{"compound": "rock salt niobium monoxide", "space_group": "Fm-3m", "method": "DFT (r2SCAN)", "E_form [eV per atom]": -1.4, "lab value": "NbO (Pm-3m): formation enthalpy = -405.8 kJ/mol (298 K)"}
{"compound": "ZrCl3", "space_group": "C2/m", "method": "r2SCAN+D4", "E_form [eV per atom]": -2.1, "lab value": "ZrCl3 (phase not stated): formation enthalpy = -179 kcal/mol, or -1.94 eV/atom (single crystal, 298.15 K)"}
{"compound": "Lu2CSb", "space_group": "P6_3/mmc", "method": "DFT (r2SCAN)", "E_form [eV per atom]": -0.8}
{"compound": "copper scandium telluride CuScTe2", "space_group": "P3m1", "method": "r2SCAN+rVV10", "E_form [eV per atom]": -0.9}
{"compound": "lead magnesium oxide PbMgO3", "space_group": "R-3", "method": "hybrid DFT (HSE06)", "E_form [eV per atom]": -1.6}
{"compound": "rhodium iridium oxide RhIrO4", "space_group": "P2_1/c", "method": "DFT (r2SCAN)", "E_form [eV per atom]": -1.0}
{"compound": "lithium calcium tin telluride Li4CaSn4Te7", "space_group": "P-3m1", "method": "r2SCAN+rVV10", "E_form [eV per atom]": -0.8}
{"compound": "CaMg2Cu2", "space_group": "I4/mmm", "method": "DFT (r2SCAN)", "E_form [eV per atom]": -0.1}